First-principles data

crystal; symmetry; system; method; remark; result
SnAg2Te2S; Cmc21, #36; V(Ag), in the growth regime where the defect forms most readily; r2SCAN+rVV10 with HSE06 band edges; -; "formation energy with Fermi level at valence band top (charge 0) 0.57 eV; formation energy with Fermi level at valence band top (charge -1) 0.63 eV"
CdBeGe2P4; I-4, #82; O(P); r2SCAN with HSE06 band edges; -; "zero phonon line (electron capture at charge 0) 1.06 eV; relaxation energy (electron capture at charge 0) 0.51 eV; mean phonon energy (electron capture at charge 0) 27 meV; lower bound on the Huang Rhys factor (electron capture at charge 0) 18.9; classical barrier to nonradiative capture (electron capture at charge 0) 0.15 eV; emission peak if radiative (electron capture at charge 0) 0.55 eV"
rubidium terbium yttrium oxide (Rb2TbYO4); P-3m1, #164; V(Y); r2SCAN with HSE06 band edges; -; "unpaired electrons (charge -2) 1; unpaired electrons (charge -3) 0.00"
BaAu2GeSe4; I222; (010) surface, ending in 2 Se over BaAu2Ge; r2SCAN+rVV10; -; outer atoms move out from slab middle (Se) 0.07 Å
(120) wurtz-stannite CdAg2SiS4 surface; -; outermost layer Ag, subsurface S, Cd (out of CdS), S (out of CdS) and S, from the bulk band edges; HSE06; -; electron affinity 3.81 eV
alpha-alumina; -; nearest-neighbor F(O)–Mg(Al) pair; r²SCAN; -; "binding energy (positive if they attract) (F_O(+1) + Mg_Al(-1) → F_O–Mg_Al(0)) 0.79 eV; binding energy (positive if they attract) (F_O(-1) + Mg_Al(-1) → F_O–Mg_Al(-2)) -0.10 eV"
Tm(OH)2Cl; P21/m; (10-1) surface, ending in O over H, from the bulk band edges; r2SCAN+rVV10; 4f levels left out; electron affinity 1.44 eV
Pt3Si; C2/m; (11-1) surface, ending in Pt over PtSi; r²SCAN; -; tensile surface stress averaged over directions 4.9 N/m
arsenic monosulfide; Pbcn, #60; F(S), 8d: 0.13, 0.12, 0.45; r2SCAN+rVV10 with HSE06 band edges; -; "transition level above valence band (+1/-1) 0.66 eV; transition level below conduction band (+1/-1) 0.55 eV"
copper scandium zirconium sulfide (CuScZrS4); Imma, #74; (011) surface plane, outermost layer a half-occupied layer of Sc, subsurface Cu; r²SCAN; -; outer atoms move out from slab middle (Sc) -0.38 Å
scandium aluminum oxide (Sc3AlO6); R-3, #148; (11-20) surface plane, outermost layer a half-occupied layer of Sc, subsurface O, from the bulk band edges; r²SCAN; -; electron affinity -0.48 eV
(21-30) cesium magnesium bromide surface; P63/mmc, #194; outermost layer a half-occupied layer of Br, subsurface Br (out of CsBr), Cs (out of CsBr), a half-occupied layer of Br and 2 Mg, from the bulk band edges; HSE06; -; electron affinity 1.77 eV